Computed values

r2SCAN+rVV10 on rev-vdW-DF2 geometries run on bare rutile SnO2(110), ordered monolayer of the alcohol C12H26O (R-OH → RO* + H*, R = dodecyl, H* on a surface anion), grafting density 2.33 molecules/nm², 1 per simulation cell (remark: this kind of calculation missed its lab check; sensitive to the slab's thickness; such changes were mostly too negative) finished: change in work function on coating (the step in the vacuum level, with no band bending) = -1.27 eV
rev-vdW-DF2 run on bare Co(0001), ordered monolayer of the thiol C11H25NS (R-SH → RS* + ½ H2, R = 11-aminoundecyl), 5.44 molecules per nm², 2 per cell (remark: this kind of calculation missed its lab check; such changes were mostly too negative) finished: change in work function on coating = -1.59 eV
optB88-vdW on rev-vdW-DF2 geometries run on Si(111), with one OH on each top Si atom, ordered monolayer of the silanetriol C4H12O3Si (O-H* + R-Si(OH)3 → O-Si(OH)2R* + H2O, R = butyl), 3.91 molecules per nm², 2 per cell (remark: this kind of calculation missed its lab check; such changes were mostly too negative; the silanes aren't cross-linked) finished: change in work function on coating (the step in the vacuum level, with no band bending) = 0.36 eV
BEEF-vdW on rev-vdW-DF2 geometries run on bare rutile TiO2(110), ordered monolayer of the sulfonic acid C18H38O3S (R-SO3H → RSO3* + H*, R = octadecyl, H* on a surface anion), 2.61 molecules per nm², 1 per cell (remark: this kind of calculation missed its lab check; sensitive to the slab's thickness; such changes were mostly too negative) finished: change in work function on coating (the step in the vacuum level, with no band bending) = -0.96 eV